According to PBE+D3(BJ), ordered AlP0.5As0.5 [R3m, No. 160] has a formation energy of -0.50 eV atom⁻¹.